Computed values

r²SCAN+rVV10 run on cubic perovskite KTaO3(110) on top of rhombohedral KHoS2(10-14) finished: work per unit area to separate the interface into two free surfaces = 0.815 J m-2, shortest nearest-neighbour distance across the interface = 2.26 Å, interface dipole (ID) = -0.769 eV
G0W0 with spin-orbit coupling run on tetragonal BeGeAs2 in I-42d finished: calculated band gap = 1.43 eV